{"compound": "(112) slab of tetragonal MoSi2 with one Ti atom substituted at the Mo site 5.0 Å below its Si-terminated surface", "method": "BEEF-vdW on rescaled rev-vdW-DF2 geometries", "remark": "the same calculation in rev-vdW-DF2 missed its lab check on pure metals", "ΔE_sub (Ti from Ti(s), Mo to Mo(s)) [eV]": 0.46}
{"compound": "CaC2-type yttrium dicarbide", "system": "averaged over orientations, single crystal with fully diffuse surfaces", "method": "PBEsol + a Boltzmann size-effect model", "remark": "not checked against measurements; its bulk resistivity comes from a calculation that missed its lab check", "thin-film resistivity at 295 K and 5 nm thickness [μΩ·cm]": 23.0, "thin-film resistivity at 295 K and 10 nm thickness [μΩ·cm]": 18.0, "thin-film resistivity at 295 K and 20 nm thickness [μΩ·cm]": 15.4, "thin-film resistivity at 295 K and 50 nm thickness [μΩ·cm]": 13.9}
{"compound": "amorphous In-Zn-O with In:Zn = 1:5", "system": "Zn atom (bonded to 4 O; 2.93 Å from the defect) at an O vacancy holding two H (charge 0; as two H on metals; the missing O was bonded to 1 In and 3 Zn; nearest metals Zn at 2.0 Å, Zn at 2.1 Å, In at 2.4 Å, Zn at 2.6 Å and Zn at 2.6 Å)", "method": "DFT (r2SCAN)", "remark": "not checked against measurements; a learned potential made the glass; with the core hole its sign may differ", "Zn 1s binding energy shift without final-state effects, relative to the Zn average in the defect-free film [eV]": 0.28, "change in the atom's initial-state Zn 1s binding energy on introducing the defect [eV]": -0.01}
{"compound": "dissociation of NiPr2 into (CH3)2CHNC(CH3)2 and H in the gas phase", "system": "parent molecule: diisopropylaminyl radical", "method": "ωB97M-V//ωB97X-D3(BJ)", "remark": "not checked against measurements", "bond dissociation energy D_0 [eV]": 1.20}
{"compound": "bare Ru(0001)", "system": "C atom (in C12H13Ru; bonded to H, 2 C and Ru; C-C 1.42 to 1.46 Å, C-Ru 2.39 Å; one of 6 alike) of reacted (benzene)(1,3-cyclohexadiene)ruthenium (split into C12H13Ru (on Ru) and H (on Ru)), coverage 0.99 per nm²", "method": "PBEsol ΔSCF on r2SCAN+rVV10 geometries", "remark": "its lab check passed, but had no case like this; other products may be lower", "C 1s XPS peak position on a Fermi-referenced binding-energy scale calibrated with one measured line [eV]": 284.33}
{"compound": "B at the Σ9 (114)[1-10] symmetric tilt grain boundary in bcc W", "system": "interstitial, 4.69 solute atoms per nm²", "method": "PBEsol + Landauer transport", "remark": "the same calculation in r2SCAN missed its lab check on pure metals' clean boundaries; the functionals differ widely on the added resistance; may not be converged", "solute-induced increase in specific grain boundary resistance [fΩ m²]": 0.23, "AR [fΩ m²]": 1.45, "R̄ [%]": 58.0, "Landauer conductance divided by cross-sectional area [×10¹⁵ S/m²]": 0.3994}
{"compound": "clean GaN(0001) with N adatoms", "system": "reaction 2 N (adatoms) → N2(g) (desorption of a group V dimer) at two adatoms in neighbouring hollows (bare N and bare N), not counting the cost of moving one adatom there from the 2×2 pattern, 1.05 nm² cell", "method": "HSE06-D3(BJ)//r2SCAN+rVV10", "remark": "not checked against measurements; a spin crossing wasn't calculated; its electronic state is in doubt", "E_act [eV]": 2.89}
{"compound": "clean Si(111)-2×2 with adatoms", "system": "band of the antisymmetric C-H stretch of CH3 bonded to Si (2 modes per cell) at the reacting site after the step SiH3CH3(g) → SiH2CH3* + H* (at an adatom and the nearest rest atom (bare Si and bare Si)), 1.5 nm² cell", "method": "rev-vdW-DF2", "remark": "the product may have lower forms", "mean bond length ⟨r⟩ of the stretching bonds [Å]": 1.102}
{"compound": "pre-reactive complex of RuOF4 and NH3 in their gas-phase addition to form Ru(NH2)(OH)F4", "system": "singlet", "method": "PW6B95-D3(BJ)//ωB97X-D3(BJ)", "remark": "not checked against measurements", "enthalpy relative to the separated reactants at 298 K [kJ mol⁻¹]": -86.8}
{"compound": "hafnon (hafnium silicate)", "system": "vacant Hf site, in its lowest form at each charge", "method": "hybrid DFT (HSE06)", "remark": "not checked against measurements", "(0/-2) charge transition level above the VBM at -1.5% hydrostatic volume change [eV]": 1.808, "(0/-2) charge transition level above the VBM at +1.5% hydrostatic volume change [eV]": 1.726, "ε(0/-2) − E_VBM at -2% biaxial (001) strain [eV]": 1.853, "ε(0/-2) − E_VBM at +2% biaxial (001) strain [eV]": 1.695, "ε(0/-2) − E_VBM for the lowest-energy orientation under [100] uniaxial stress at -1% strain [eV]": 1.755, "ε(0/-2) − E_VBM for the lowest-energy orientation under [100] uniaxial stress at +1% strain [eV]": 1.717}
{"compound": "amorphous Ga-Zn-O with Ga:Zn = 1:5", "system": "Zn atom (bonded to 4 O; 3.89 Å from the defect) (the lower in coupling of 2 such) at interstitial H (charge +1; as a hydroxyl; nearest metals Zn at 2.6 Å, Zn at 2.7 Å, Zn at 2.8 Å, Zn at 3.0 Å and Zn at 3.0 Å)", "method": "DFT (r2SCAN)", "remark": "such values missed their lab check; a learned potential made the glass; includes a lasting rearrangement of the glass", "nuclear quadrupole coupling constant C_Q of ⁶⁷Zn [MHz]": 13.3, "electric field gradient asymmetry parameter": 0.69}
{"compound": "Al0.75Sc0.25N in the NaCl (B1) structure containing 2.08% lanthanum on the metal sites", "system": "stress-free, one quasi-random Al35Sc12LaN48 cell", "method": "r2SCAN+rVV10", "remark": "not checked against measurements", "unit-cell edge length a [Å]": 4.209}